## the gas-phase dissociative electron attachment e⁻ + GeHF2Cl → GeHF2 + Cl⁻
B2GP-PLYP-D3(BJ)//ωB97X-D3(BJ) results
remark: not checked against measurements
thermodynamic threshold (T = 0 K): 0.58 eV

## SiF₂(OAc) + F⁻ channel of DEA to gaseous SiF₃(OAc)
PBE0-D3(BJ)//ωB97X-D3(BJ) results
remark: not checked against measurements
thermodynamic threshold (T = 0 K): 3.49 eV

## SiH₃⁻ formation by dissociative electron capture in gaseous SiH₃(vinyl) with loss of a C₂H₃ radical
B2GP-PLYP-D3(BJ)//ωB97X-D3(BJ) results
remark: not checked against measurements
thermodynamic threshold (T = 0 K): 2.82 eV

## gas-phase dissociative ionization e⁻ + YMe2(OH) → YMe2⁺ + OH + 2 e⁻
r2SCAN-D4//ωB97X-D3(BJ) results
remark: not checked against measurements
thermodynamic threshold (T = 0 K): 10.94 eV

## gas-phase dissociative electron attachment e⁻ + α-terpinene → C10H15⁻ (SMILES C[C](C)C1=CC=C(C)CC1) + H, parent molecule: 1-isopropyl-4-methyl-1,3-cyclohexadiene
CCSD(T)//ωB97X-D3(BJ) results
remark: not checked against measurements
thermodynamic threshold (T = 0 K): 2.77 eV

## the gas-phase ion-pair formation e⁻ + MeCN → CH2CN⁺ + H⁻ + e⁻, parent molecule: acetonitrile
PBE0-D3(BJ)//ωB97X-D3(BJ) results
remark: not checked against measurements
thermodynamic threshold (T = 0 K): 13.71 eV

## gas-phase dissociative ionization e⁻ + RuMe(CO)2 → RuMe(CO) + CO⁺ + 2 e⁻
CCSD(T)//ωB97X-D3(BJ) results
remark: not checked against measurements
thermodynamic threshold (T = 0 K): 15.61 eV

## formation of the TeOCl₂⁺/O⁻ ion pair in electron collisions with free TeO₂Cl₂ molecules
B2GP-PLYP-D3(BJ)//ωB97X-D3(BJ) results
remark: not checked against measurements
thermodynamic threshold (T = 0 K): 10.95 eV

## gas-phase dissociative electron attachment e⁻ + n-C6H14 → CH3CH2CH2CH2CH2⁻ + CH3, parent molecule: hexane
B2GP-PLYP-D3(BJ)//ωB97X-D3(BJ) results
remark: not checked against measurements
thermodynamic threshold (T = 0 K): 3.80 eV

## gas-phase dissociative electron attachment e⁻ + AlH2(NMe3) → AlH(NMe3)⁻ (as loosely held pieces) + H
B2GP-PLYP-D3(BJ)//ωB97X-D3(BJ) results
remark: not checked against measurements
thermodynamic threshold (T = 0 K): 2.99 eV

## gas-phase dissociative ionization e⁻ + Si(NH2)(OMe)3 → Si(OMe)3 + NH2⁺ + 2 e⁻
ωB97M-V//ωB97X-D3(BJ) results
remark: not checked against measurements
thermodynamic threshold (T = 0 K): 16.12 eV

## gas-phase ion-pair formation e⁻ + GeMe2F → GeMe2⁺ + F⁻ + e⁻
PBE0-D3(BJ)//ωB97X-D3(BJ) results
remark: not checked against measurements
thermodynamic threshold (T = 0 K): 8.86 eV

## gas-phase dissociative ionization e⁻ + HfMe2 → HfMe + CH3⁺ + 2 e⁻
r2SCAN-D4//ωB97X-D3(BJ) results
remark: not checked against measurements; the spin-orbit correction may lower a closed shell slightly too much
thermodynamic threshold (T = 0 K): 13.16 eV

## gas-phase CF₃⁺ formation via e⁻ + Te(CF₃)₂ → Te(CF₃) + CF₃⁺ + 2e⁻
ωB97M-V//ωB97X-D3(BJ) results
remark: not checked against measurements
thermodynamic threshold (T = 0 K): 11.10 eV

## the gas-phase dissociative ionization e⁻ + TaF(OH) → TaF + OH⁺ + 2 e⁻
r2SCAN-D4//ωB97X-D3(BJ) results
remark: not checked against measurements; a ground state's spin is unsure
thermodynamic threshold (T = 0 K): 18.81 eV

## the gas-phase dissociative ionization e⁻ + RhCp(CO)2 → Rh(CO)2⁺ + Cp + 2 e⁻
ωB97M-V//ωB97X-D3(BJ) results
remark: not checked against measurements; a ground state's spin is unsure
thermodynamic threshold (T = 0 K): 11.39 eV

## the gas-phase ion-pair formation e⁻ + ZrCl3(NEtMe) → ZrCl3⁻ + NEtMe⁺ (rearranged) + e⁻
ωB97M-V//ωB97X-D3(BJ) results
remark: not checked against measurements; a ground state's spin is unsure
thermodynamic threshold (T = 0 K): 7.60 eV

## the gas-phase dissociative ionization e⁻ + ZnMe(iBu) → ZnMe⁺ + iBu + 2 e⁻
B2GP-PLYP-D3(BJ)//ωB97X-D3(BJ) results
remark: not checked against measurements
thermodynamic threshold (T = 0 K): 10.18 eV

## gas-phase dissociative electron attachment e⁻ + RhCp(PF3) → RhCp + PF3⁻
ωB97M-V//ωB97X-D3(BJ) results
remark: not checked against measurements; a ground state's spin is unsure
thermodynamic threshold (T = 0 K): 2.12 eV

## gas-phase ion-pair formation e⁻ + SnH3Ph → SnH3⁻ + Ph⁺ + e⁻
r2SCAN-D4//ωB97X-D3(BJ) results
remark: not checked against measurements
thermodynamic threshold (T = 0 K): 9.40 eV

## electron-impact ion-pair formation from gas-phase V(SH)₄ yielding V(SH)₃⁺ and SH⁻
B2GP-PLYP-D3(BJ)//ωB97X-D3(BJ) results
remark: not checked against measurements; spin-contaminated
thermodynamic threshold (T = 0 K): 8.97 eV

## gas-phase ion-pair formation e⁻ + Zr(OMe)3(SMe) → Zr(OMe)2(SMe)⁺ + OCH3⁻ + e⁻
r2SCAN-D4//ωB97X-D3(BJ) results
remark: not checked against measurements
thermodynamic threshold (T = 0 K): 9.27 eV

## gas-phase dissociative electron attachment e⁻ + GeMe2Cl → GeMe2 + Cl⁻
CCSD(T)//ωB97X-D3(BJ) results
remark: not checked against measurements; a structure keeps a stray imaginary mode
thermodynamic threshold (T = 0 K): -0.43 eV

## formation of the Nb(OH)⁺/O⁻ ion pair in electron collisions with free NbO(OH) molecules
ωB97M-V//ωB97X-D3(BJ) results
remark: not checked against measurements
thermodynamic threshold (T = 0 K): 12.38 eV

## gas-phase ion-pair formation e⁻ + Hf(NEt2)4 → Hf(NEt2)3⁺ (rearranged) + NEt2⁻ + e⁻
r2SCAN-D4//ωB97X-D3(BJ) results
remark: not checked against measurements
thermodynamic threshold (T = 0 K): 7.80 eV

## the gas-phase dissociative ionization e⁻ + GeMe3(iPr) → GeMe3⁺ + iPr + 2 e⁻
r2SCAN-D4//ωB97X-D3(BJ) results
remark: not checked against measurements
thermodynamic threshold (T = 0 K): 9.18 eV

## gas-phase dissociative ionization e⁻ + TiCl3(acac) → TiCl3⁺ + acac + 2 e⁻, acac: acetylacetonato
ωB97M-V//ωB97X-D3(BJ) results
remark: not checked against measurements
thermodynamic threshold (T = 0 K): 12.76 eV

## gas-phase dissociative electron attachment e⁻ + FeCp(NH2) → FeCp + NH2⁻
PBE0-D3(BJ)//ωB97X-D3(BJ) results
remark: not checked against measurements; a ground state's spin is unsure
thermodynamic threshold (T = 0 K): 2.99 eV

## formation of the CF₃CFCFO⁺/F⁻ ion pair in electron collisions with free C₂F₅COF molecules, parent molecule: pentafluoropropionyl fluoride
ωB97M-V//ωB97X-D3(BJ) results
remark: not checked against measurements
thermodynamic threshold (T = 0 K): 11.49 eV

## formation of the Ir(CO)₂⁺/F⁻ ion pair in electron collisions with free IrF(CO)₂ molecules
ωB97M-V//ωB97X-D3(BJ) results
remark: not checked against measurements; a ground state's spin is unsure
thermodynamic threshold (T = 0 K): 9.68 eV

## the gas-phase dissociative electron attachment e⁻ + GeMe3(tBu) → GeMe3 + tBu⁻
PBE0-D3(BJ)//ωB97X-D3(BJ) results
remark: not checked against measurements
thermodynamic threshold (T = 0 K): 3.14 eV

## formation of the WF₃⁺/Cl⁻ ion pair in electron collisions with free WF₃Cl molecules
r2SCAN-D4//ωB97X-D3(BJ) results
remark: not checked against measurements; a ground state's spin is unsure
thermodynamic threshold (T = 0 K): 8.72 eV